crystal; space group; system; method; remark; energy of formation [eV]
InIr2O6; P-31m, No. 162; neutral interstitial In (In_i), pure-element reservoirs, 27-atom supercell; GGA-PBEsol; doubtful; -0.3
ordered AlP0.25As0.75; Pm, No. 6; neutral vacancy on the Al sublattice (V_Al) (site 3 of 4), pure-element reservoirs, 32-atom supercell; PET-OMat-S (machine-learned potential); -; 4.3
Sn4Ni2Pd; R-3m, No. 166; neutral Sn-on-Pd antisite (Sn_Pd), pure-element reservoirs, 28-atom supercell; GGA-PBEsol; doubtful; 1.4
NaBa3Ta2O9; P-3m1; neutral Ba vacancy (site 1 of 2), 30-atom cell, from the pure elements; r²SCAN; doubtful: a reported test of magnetic order or of stability may not show what is said of it; 9.0
Sc4Zn3Al; R-3m; neutral Sc vacancy (14-fold site), 32-atom cell, from the pure elements; HSE06; doubtful: it includes the strain energy of another functional's geometry; 2.3
Sr2GaTaO6; Fm-3m; neutral O vacancy, 40-atom cell, from the pure elements; MACE-MPA-0 (machine-learned potential); -; 5.6
Al4MgO7; C2/c, No. 15; neutral vacancy on the Mg sublattice (V_Mg), pure-element reservoirs, 48-atom supercell; TM; doubtful: it includes the strain energy of another functional's geometry; 9.9
AlNi4Ge; Pmc21, No. 26; neutral Al-on-Ge antisite (Al_Ge), pure-element reservoirs, 24-atom supercell; HSE06; doubtful: it includes the strain energy of another functional's geometry; -0.4
Ga3Zr7Hf3Sb3; P-62m, No. 189; neutral Hf-on-Zr antisite (Hf_Zr) (15-fold site), pure-element reservoirs, 32-atom supercell; SG4; doubtful: it includes the strain energy of another functional's geometry; 0.3
Pd9Nb2Y; I4/mmm, No. 139; neutral vacancy on the Pd sublattice (V_Pd) (site 3 of 4), pure-element reservoirs, 24-atom supercell; AM05; doubtful: it includes the strain energy of another functional's geometry; 2.4
Ti6IrPd; Pm-3; neutral Pd vacancy, 32-atom cell, from the pure elements; OFR2; doubtful: it includes the strain energy of another functional's geometry; 4.2
Al2LaSi2; P-3m1, No. 164; neutral vacancy on the Si sublattice (V_Si), pure-element reservoirs, 45-atom supercell; LDA; doubtful: it includes the strain energy of another functional's geometry; 2.2
Sn5Ge8C; Cm, No. 8; neutral vacancy on the Ge sublattice (V_Ge) (site 3 of 8), pure-element reservoirs, 42-atom supercell; LDA; doubtful: it includes the strain energy of another functional's geometry; 1.6
BaP2O4H4; P2/c, No. 13; neutral vacancy on the O sublattice (V_O), pure-element reservoirs, 44-atom supercell; LDA; doubtful: it includes the strain energy of another functional's geometry; 4.6
AlGa3In3Sb7; P1, No. 1; neutral interstitial In (In_i), pure-element reservoirs, 28-atom supercell; HSE06; doubtful; 2.1
Bi2RuZr6; P31m, No. 157; neutral vacancy on the Bi sublattice (V_Bi), pure-element reservoirs, 27-atom supercell; r2SCAN+SOC; -; 3.5
La2BaO4; Cmcm, No. 63; neutral interstitial Ba (Ba_i), pure-element reservoirs, 28-atom supercell; r2SCAN+D3(BJ); -; 5.1
Ir7V; Fm-3m, No. 225; neutral O interstitial defect (O_i), Ir-rich limit, 32-atom supercell; vdW-DF-cx; doubtful: it includes the strain energy of another functional's geometry; 0.7
V3W; Fm-3m; neutral W vacancy, 32-atom cell, W-rich; PET-OMat-S (machine-learned potential); -; 3.1
IrMoV14; P4/mmm, No. 123; neutral vacancy on the vanadium sublattice (v_V) (site 3 of 5), pure-element reservoirs, 32-atom supercell; r²SCAN; -; 2.3
Mo8W; I4/mmm, No. 139; neutral O interstitial defect (O_i), W-rich limit, 27-atom supercell; GGA-PBEsol; -; 0.1
RuTa3Se8; Cm, No. 8; neutral interstitial Ta (Ta_i), pure-element reservoirs, 24-atom supercell; rVV10; doubtful: it relaxed to a cell whose proportions differ from the given one's by over 8%; 0.6
Sn7Ge4Si; P3m1, No. 156; neutral vacancy on the Ge sublattice (V_Ge) (site 3 of 4), pure-element reservoirs, 36-atom supercell; MACE-MPA-0 (machine-learned potential); -; 0.9
hexagonal lithium manganese borate; -; neutral vacancy on the O sublattice (V_O) (site 1 of 3), pure-element reservoirs, 36-atom supercell; GGA-PBEsol; not the ground state; 5.7
AlCu4Sr2Ge3; P-4m2, No. 115; neutral vacancy on the Cu sublattice (V_Cu) (site 2 of 3), pure-element reservoirs, 30-atom supercell; GGA-PBEsol; -; 1.1
InSc2F7; Cmmm, No. 65; neutral vacancy on the F sublattice (V_F) (site 2 of 3), pure-element reservoirs, 30-atom supercell; r²SCAN; -; 6.7
Ti3C2O; C2/m; neutral Ti vacancy (site 2 of 2), 36-atom cell, from the pure elements; r²SCAN; -; 4.8
SnPdS; Pca21, No. 29; neutral Sn-on-Pd antisite (Sn_Pd), pure-element reservoirs, 24-atom supercell; vdW-DF-cx; doubtful: it includes the strain energy of another functional's geometry; 1.6
Pt3LaB; Pm, No. 6; neutral B-on-Pt antisite (B_Pt) (12-fold site), pure-element reservoirs, 30-atom supercell; r²SCAN; -; 3.2
Pd6Ca8Sr; R-3, No. 148; neutral vacancy on the Pd sublattice (V_Pd), pure-element reservoirs, 30-atom supercell; LDA; doubtful: it includes the strain energy of another functional's geometry; 1.7
Al2Cu4AgNi; R3m, No. 160; neutral Al-on-Ni antisite (Al_Ni), pure-element reservoirs, 32-atom supercell; HSE06; doubtful: it includes the strain energy of another functional's geometry; 0.4
Ag3Au12Mn; P4/mmm, No. 123; neutral vacancy on the Ag sublattice (V_Ag) (site 1 of 2), pure-element reservoirs, 32-atom supercell; r²SCAN; -; 0.6